Calculated properties

GGA-PBEsol gives the point defect N_C in LaRu2Zn2C [P4/mmm] (1 out of 4) a ΔE_sub of -0.8 eV.
PET-OMat-S (machine-learned potential) gives a neutral Si vacancy in RuPd5GeSi2 [Amm2] (36-atom cell, from the pure elements) an energy of formation of 2.7 eV.
HSE predicts that the point defect As_Se in Ga2SeTe2 [Cc] (1 out of 6) (remark: doubtful: it includes the strain energy of another functional's geometry) has a ΔE_sub of 1.5 eV.
SOGGA gives Mg8Ga [I4/mmm] (remark: doubtful: it includes the strain energy of another functional's geometry) a formation energy from the elements of 0.0 eV atom⁻¹.